{"formula": "(001) Gd4B3C4 surface", "sg": "#10", "case": "terminated by C over Gd", "xc": "r2SCAN", "vacuum work function [eV]": 3.32}
{"formula": "(010) AgInTiS3 surface", "sg": "#63", "case": "terminated by Ag over In", "xc": "r2SCAN", "vacuum work function [eV]": 4.39}
{"formula": "(101) Ti3Pt4Bi2Sb2 surface", "sg": "#121", "case": "terminated by half a plane of Bi over Pt", "xc": "r2SCAN", "vacuum work function [eV]": 4.33}
{"formula": "(010) Y5Ir2In4 surface", "sg": "#55", "case": "terminated by In over Y", "xc": "r2SCAN", "vacuum work function [eV]": 3.59}